[ωB97X-V] the gas-phase oxidative addition MoCp(CO)(NO) + CH3OH → MoH(CH3O)Cp(CO)(NO): net charge on the Mo atom in reactant 1 by Hirshfeld partitioning = 0.43 e
[ωB97X-D3(BJ)] gas-phase oxidative addition MoCp2 + NH3 → MoH(NH2)Cp2: net charge on the Mo atom in reactant 1 by Hirshfeld partitioning = 0.36 e, N–H bond length (reacting bond, second reactant) = 1.01 angstrom, MBO(N–H) for the reacting bond in the second reactant = 1.00, N Hirshfeld charge (reactant 2) = -0.33 e
[ωB97X-V] the gas-phase oxidative addition MoCp(CO)(NO) + H2 → MoH2Cp(CO)(NO): net charge on the Mo atom in reactant 1 by Hirshfeld partitioning = 0.43 e
[ωB97X-D3(BJ)] gas-phase reaction MoOF4 + SiH(NH2)3 → MoH(OSi(NH2)3)F4, second reactant: a molecular model of a hydride on nitride; surface modeled: silicon nitride: net charge on the Mo atom in reactant 1 by Hirshfeld partitioning = 1.13 e, Si–H bond length (reacting bond, second reactant) = 1.49 angstrom, MBO(Si–H) for the reacting bond in the second reactant = 0.95, Si Hirshfeld charge (reactant 2) = 0.42 e
[ωB97X-D3(BJ)] MoO2F2 + HCHO → Mo(HCOO)(OH)F2 (addition, gas phase): net charge on the Mo atom in reactant 1 by Hirshfeld partitioning = 1.10 e, H–C bond length (reacting bond, second reactant) = 1.12 angstrom, MBO(H–C) for the reacting bond in the second reactant = 0.94
[ωB97X-D3(BJ)] the gas-phase reaction Mo(cyclo[CH2CHCHCHCHCHCH])(CO)2 + cyclo[NHSiH2NHSiH2] → MoH(cyclo[CH2CHCHCHCHCHCH])(cyclo[NSiH2NHSiH2])(CO)2, second reactant: a molecular model of a silazane ring of two Si; surface modeled: silicon nitride: net charge on the Mo atom in reactant 1 by Hirshfeld partitioning = 0.37 e
[ωB97X-D3(BJ)] MoO2Br2 + SiH2Cl2 → MoO(SiH2ClO)Br2Cl (addition, gas phase): net charge on the Mo atom in reactant 1 by Hirshfeld partitioning = 0.83 e, Si–Cl bond length (reacting bond, second reactant) = 2.04 angstrom, MBO(Si–Cl) for the reacting bond in the second reactant = 1.18, Si Hirshfeld charge (reactant 2) = 0.35 e
[ωB97X-D3(BJ)] MoOCl3 + NH3 → Mo(NH2)(OH)Cl3 (addition, gas phase): net charge on the Mo atom in reactant 1 by Hirshfeld partitioning = 0.76 e, H–N bond length (reacting bond, second reactant) = 1.01 angstrom, MBO(H–N) for the reacting bond in the second reactant = 1.00